{"formula": "otherwise clean Si(001)-2×1, with its top layer of Ge", "case": "reaction CH(CH3)2* → H* + C3H6(g) (β-hydride elimination; the group's β H atom goes to a surface Ge atom that is two bonds from its site) at the two atoms of one dimer (Ge-CH(CH3)2 and Ge-H), 2.36 nm² cell", "xc": "r2SCAN+rVV10", "remark": "a state with two lone dangling bonds may have a lower, spin-polarized form", "newly formed H–Ge bond distance in the final state [Å]": 1.54}